{"formula": "melt-quenched amorphous InGaZnO4 (quench rate 3 K/ps)", "case": "O atom (neighbours Ga at 1.83 Å (which has 5 O), In at 2.11 Å (5 O), In at 2.20 Å (6 O)), defect-free quenched configuration #1, spectral broadening 1 eV, measured ZnO peak used as the energy calibration standard", "xc": "r2SCAN with half a core hole", "remark": "such values missed their lab check; a learned potential made the glass", "O K-edge onset energy (σ = 0.25 Mb) [eV]": 531.76, "spectral centroid Ec of the oxygen K-edge absorption in the range 528 to 548 eV [eV]": 538.52, "O K-edge XAS peak position (1st of 2 peaks) [eV]": 533.7, "hν at the 2nd of 2 O K-edge absorption maxima [eV]": 538.9}